## PbSe (space group #164), neutral lead monovacancy, 36-site supercell
r2SCAN results
calculated largest spacing between adjacent energy levels near the Fermi level: 0.387 eV
calculated HOMO-LUMO gap: 0.000 eV
observed: undoped PbSe (cubic, Fm-3m): band gap = 0.28 eV

## ZrHf7C2N2 (space group #5)
OFR2 results
calculated band gap E_g: 0.00 eV

## Al4AsSb3 (space group I-42m), Sn substituting for Al (site 1 of 2), 1 in 16
optB86b-vdW results
remark: doubtful: it includes the strain energy of another functional's geometry
substitution energy E_sub: 1.11 eV

## Ba6Mg2In (space group Fmmm), (100) surface, 6.1 Å film
BLYP results
density of states within about 0.2 eV of the Fermi energy: 1.085 states/eV per atom

## Hg4CdS2Se3 (space group #44), (100) surface plane, 8.5 Å slab
r2SCAN results
ionization potential: 5.69 eV

## Ru5Cr8, (10-11) film, ~8 Å thick
PBEsol results
electron work function: 4.55 eV

## Sn4CuAu2Co (space group #156)
HSE12s results
density of states within about 0.4 eV of the Fermi energy: 0.344 states/eV per atom

## Cr2CO (space group Cmcm)
PBEsol results
remark: doubtful: the cells may be in different spin or electronic states, so their differences needn't come from the stated change
total magnetic moment per atom: 0.61 μ_B/atom